Computed values

1. SiO2/Si(001) (model 2), Si dangling bond (backed by three Si, a centre of the Pb family) near the interface, 1.3 Å into the Si from interface 2, Fermi level at the VBM of Si, against H2 molecules: r2SCAN meta-GGA (remark: one site in one model; not checked against measurements) formation energy of the defect in charge state +1 relative to the same site passivated by hydrogen 1.47 eV, formation energy of the defect in charge state 0 relative to the same site passivated by hydrogen 1.08 eV, formation energy of the defect in charge state -1 relative to the same site passivated by hydrogen 1.56 eV
2. the product complex of the gas-phase ligand exchange TiBr4 + AlH3 → TiHBr3 + AlH2Br, singlet: ωB97X-D3(BJ) Br-Al MBO (additional reactant–reactant bond) 0.70, total Hirshfeld charge of the reactant 1 fragment -0.07 e